Simulation summary

Q: What does PET-OMat-S (machine-learned potential) give for orthorhombic RhPt₂Zn [Cmmm] ((001) plane strained biaxially by -4.5%)?
A: The energy difference ΔE with respect to the unstrained lattice is 71.40 meV/atom and the average in-plane stress (tensile positive) is -16.80 GPa.

Q: What does hybrid DFT (HSE06) give for tetragonal MgAg₂GeSe₄ [I-42m]?
A: The mass density is 4.998 g cm⁻³, the average nearest-neighbour interatomic distance is 2.477 Å, the a-axis lattice constant is 5.838 Å, the c-axis lattice parameter is 12.26 Å and the Se-site bond length averaged over the 4 nearest neighbours is 2.575 Å.